Computed values

Calculations on Hg4S3Se (Pm) with PET-MAD-S 1.6 (machine-learned potential) yield an average volume per atom of 27.0 A^3/atom.
With r²SCAN, we obtain for WMo2Al (No. 131) a density of states within about 0.4 eV of the Fermi energy of 0.405 states/eV per atom, a G_VRH of 137.4 GPa, an E_VRH of 347.8 GPa, an elastic stiffness constant C11 of 471.6 GPa, an elastic stiffness constant C12 of 141.8 GPa and an elastic stiffness constant C13 of 125.5 GPa.
Calculations on a sheet of Cu2Sb2Se5 (No. 12) (1 layer) with HSE06+D3(BJ) yield a density of states within about 0.2 eV of the Fermi energy of 0.424 states/eV per atom.
Calculations on the neutral sodium self-interstitial (Na_i) in CsNaTlBi (No. 160) (32-atom cell, from the pure elements) with LDA (remark: doubtful: it includes the strain energy of another functional's geometry) yield a ΔEf of 0.07 eV.
With r²SCAN, we obtain for NiAs-type ZrTe (No. 194) an a of 3.758 Å, a cell length c of 7.886 Å, a crystal density of 7.533 g/cm3, an average nearest-neighbor distance of 2.932 Å and an average distance between Te and its 6 nearest neighbours of 2.932 Å. Experimentally, it has a = 3.953, c = 6.647 Å (NiAs type).
Calculations on the neutral aluminum self-interstitial (Al_i) in TlMnAlF6 (No. 149) (27-atom cell) with PBE0-1/3 yield a theoretical E_gap (HOMO-LUMO) of 2.776 eV, a net spin magnetic moment per cell of 14 μ_B and a maximum local spin moment of 4.475 μ_B.
With PBEsol, we obtain for TiAl5 (No. 12) a density of states within about 0.2 eV of the Fermi energy of 0.696 states/eV per atom.
With HSE06, we obtain for Cs2RuCl6 (No. 225) a maximum local spin moment of 1.618 μ_B.
Calculations on a sheet of SrI2 (No. 166) (3 layers) with HISS yield a theoretical bandgap of 5.33 eV.
Calculations on Sr4CaZn (No. 123) with r²SCAN yield an average volume per atom of 44.6 A^3/atom.
With LDA, we obtain for Mg3BN3 (No. 194) a theoretical max. energy gap near EF of 1.213 eV and a theoretical E_gap (HOMO-LUMO) of 1.213 eV.
With rev-vdW-DF2, we obtain for Nb2W3Mo4 (P-3m1) (remark: doubtful: it includes the strain energy of another functional's geometry) an E_f of -0.08 eV atom⁻¹.
Calculations on the (100) surface of InSeO3F (P-1) (8.2 Å film) with PBEsol yield a valence band maximum below the vacuum level of 7.64 eV.
With TASK, we obtain for a neutral vacancy on the oxygen sublattice (V_O) (site 1 of 2) in Mg2FeTaO6 (No. 146) (40-atom cell) (remark: not the ground state) a net spin magnetic moment per cell of 18 μ_B and a maximum local spin moment of 4.148 μ_B.
Calculations on a neutral vacancy on the carbon sublattice (V_C) (site 3 of 3) in Nb2Ti3C5 (No. 166) (40-atom cell, from the pure elements) with PET-OMat-S (machine-learned potential) yield a ΔEf of 0.63 eV.
Calculations on a neutral vacancy on the titanium sublattice (V_Ti) in TiRh7 (No. 225) (32-atom cell) with PBEsol yield a density of states within about 0.4 eV of the Fermi energy of 1.037 states/eV per atom.
Calculations on a tin-for-arsenic substitution (Sn_As) in ZrPt5As (No. 123) (1 in 4) with r²SCAN yield a density of states within about 0.4 eV of the Fermi energy of 0.384 states/eV per atom.
With r²SCAN, we obtain for a silver-for-magnesium substitution (Ag_Mg) in Mg2Rh (No. 140) (1 in 16) a ΔE_sub of 1.01 eV.
With HSE06, we obtain for a (100)-oriented ZrNb2N surface (No. 129) (8.2 Å film) a density of states within about 0.2 eV of the Fermi energy of 0.515 states/eV per atom.
With r²SCAN, we obtain for a (010)-oriented Bi3AsTe3 surface (No. 11) (8.6 Å film) an E_vac − E_CBM of 4.60 eV.
Calculations on a (101)-oriented Sc4ZrAg surface (No. 123) (9.3 Å film) with HSE06 (remark: doubtful: it includes the strain energy of another functional's geometry) yield a surface energy per unit area of 1.42 J/m2.
With PBEsol, we obtain for a (001)-oriented FeZn2 surface (No. 141) (21.8 Å film) a density of states within about 0.2 eV of the Fermi energy of 0.602 states/eV per atom, a spin polarization around the Fermi energy of -46.11 % and a maximum local spin moment of 2.292 μ_B.
Calculations on a neutral vacancy on the tin sublattice (V_Sn) in Mg3ZnSn2O8 (No. 44) (28-atom cell) with HSE06 (remark: doubtful: the run may have ended in a false, metastable or unconverged electronic or spin state) yield a theoretical max. energy gap near EF of 1.591 eV and a theoretical E_gap (HOMO-LUMO) of 0.000 eV.
With PBEsol, we obtain for BiInSe3 (Pnma) a bulk modulus of 35 GPa.